With r2SCAN, we obtain for SrSc2HfO6 (P-6m2) a formation energy from the elements of -3.18 eV/atom.

With r2SCAN, we obtain for hexagonal Hf6RhPb2 intermetallic (P-62m, hexagonal) (under uniaxial strain of -1% in the [0001] direction) a theoretical energy band gap of 0.00 eV.

With PET-OMat-S (machine-learned potential), we obtain for NiAgCu12Ge2 (Imm2) (-3.6% biaxial strain in the (001) plane) a strain energy of 19.33 meV per atom and a mean in-plane stress σ_∥ (positive = tensile) of -7.205 GPa.

Calculations on Mn2Nb5 (I4/mmm) (on the lattice of Ta2Nb5) with PBEsol yield a density of states within about 0.2 eV of the Fermi energy of 1.390 states/eV per atom, a spin polarization near E_F of -10.37 % and a maximum atom-resolved spin moment of 2.641 μB.